Simulation summary

α-cristobalite SiO2(101) with 4.9 Q³ silanols/nm², S atom (in C8H19MoN2S; bonded to H and Mo; accepting an H bond from O) of the adsorbed product of the step O-Mo(NtBu)2(NMe2)* + H2S → O-Mo(NtBu)2(SH)* + HNMe2 (earlier: Mo(NtBu)2(NMe2)2 binds at O-H and loses NMe2 as HNMe2), coverage 0.61 per nm²
functional: r²SCAN+rVV10
remark: the product may have lower forms
internuclear distance of the sulfur-hydrogen bond: 1.35 angstrom
internuclear distance of the sulfur-molybdenum bond: 2.37 angstrom
accepted H-bond length (H···acceptor, O donor): 2.33 angstrom
vertical distance above the highest heavy atom of the adsorbate-free surface: 2.5 angstrom